Calculated properties

Q: What does r2SCAN meta-GGA give for CuLaGe [P6₃/mmc]?
A: The rigidity modulus is 49 GPa and the Young's modulus is 123 GPa.

Task: estimate the r2SCAN+rVV10 result for K2Al2As2O7 [R-3m].
Answer: rigidity modulus 27 GPa and Young's modulus 70 GPa

Task: estimate the DFT (PBE) result for ScS [P63/mmc].
Answer: rigidity modulus 60 GPa and Young's modulus 149 GPa

Task: estimate the r2SCAN meta-GGA result for In3GaP4 [I-42m].
Answer: rigidity modulus 39 GPa and Young's modulus 99 GPa

Task: estimate the r2SCAN meta-GGA result for AlGaHf [I4₁/amd].
Answer: rigidity modulus 79.2 GPa and Young's modulus 194 GPa

Q: What does r2SCAN+rVV10 give for TaCsO₂F₂ [P6̄2m]?
A: The rigidity modulus is 30 GPa and the Young's modulus is 75 GPa.

Task: estimate the DFT (PBE) result for RuSm₃ [Pnma].
Answer: rigidity modulus 20.3 GPa and Young's modulus 54 GPa

Q: What does r2SCAN+rVV10 give for Nb₃K₃Si₂O₁₃ [P31c]?
A: The rigidity modulus is 67 GPa and the Young's modulus is 166 GPa.